First-principles data

amorphous Al2O3 with 7.2 F per nm², O atom (bonded to H and O, and to Al of the surface) of intact adsorbed H2O2, coverage 0.90 per nm² by r2SCAN+rVV10 (remark: one small patch, and a learned potential made the glass; the surface is metastable, as it has a lower form; a bond of the surface opens) → bond length O-H 0.97 Å, bond length O-O 1.44 Å, bond length O-Al (to the surface) 1.95 Å, height above the adsorbate-free surface's top heavy atom 0.1 Å
hydroxyl-terminated hexagonal La$_2$O$_3$(0001) with a surface OH density of 10.0 nm⁻², O atom (in C4H13HfN2O; bonded to H and Hf; accepting an H bond from O) of the adsorbed product of the step O-Hf(NMe2)3* + H2O → O-Hf(NMe2)2(OH)* + HNMe2 (earlier: Hf(NMe2)4 binds at O-H and loses NMe2 as HNMe2), surface concentration Γ = 0.83 nm⁻² by r2SCAN+rVV10 (remark: one of several forms of this termination; the surface is metastable, as it has a lower form; the product may have lower forms) → bond length O-H 0.96 Å, bond length O-Hf 2.08 Å, hydrogen-bond length from H to its acceptor (accepted from O) 1.99 Å, height above the adsorbate-free surface's top heavy atom 2.2 Å